Simulation summary

Formula & Space group & Case & Theory & Result & measured \\
\hline
RbMnZrF$_{7}$ & Cmcm & - & r2SCAN & formation energy -3.56 eV atom⁻¹ & - \\
Ni$_{2}$FeO$_{4}$ & Fd$\bar{3}$m & - & r2SCAN & highest magnetic moment on any atom 3.55 Bohr magnetons; magnetic polarization J 0.34 T; magnitude of the spin polarisation P at the Fermi energy 100 % & - \\
EuO & Fm$\bar{3}$m & - & HSE06 & formation energy -2.74 eV atom⁻¹ & formation enthalpy -592 kJ/mol (298 K) \\
Cs$_{3}$RhF$_{6}$ & Fm$\bar{3}$m & - & r2SCAN & modulus of rigidity (G) 7 GPa; Young's modulus (Y) 21 GPa & - \\
YbOs$_{2}$Si$_{2}$ & I4/mmm & - & r2SCAN & mean atomic volume 16.6 A^3/atom & - \\
monoclinic HfO2 & P21/c & no spin & r²SCAN+U & theoretical density 10.10 g/cm3 & HfO2 (monoclinic, baddeleyite type, P21/c): density 10.108 g/cm³ (298 K, X-ray density) \\
SrMgGe & P4/nmm & - & PBE & magnetic moment 0.00 μB per atom & - \\
LiCoNbO$_{4}$ & P2$_{1}$2$_{1}$2$_{1}$ & - & r²SCAN+U & theoretical density 4.74 g/cm3; energy above the lowest-energy combination of other phases 15 meV/atom & - \\
Li$_{2}$Mg$_{3}$Pb$_{2}$ & Ibam & - & r2SCAN & theoretical density 5.15 g/cm3; energy above the lowest-energy combination of other phases 12 meV/atom; E$_{coh}$ 2.25 eV atom⁻¹; D(E$_{F}$) 0.094 per eV per atom & - \\
Co$_{4}$H & Ibam & - & r2SCAN & magnetic moment 1.40 μB per atom & - \\
NiP$_{2}$O$_{5}$F$_{2}$ & C2 & - & r²SCAN+U & theoretical density 3.03 g/cm3 & - \\
LiAgIn$_{2}$Se$_{4}$ & I$\bar{4}$ & - & r²SCAN+rVV10 & theoretical density 5.13 g/cm3; energy above the lowest-energy combination of other phases 0 meV/atom; E$_{coh}$ 3.37 eV atom⁻¹ & - \\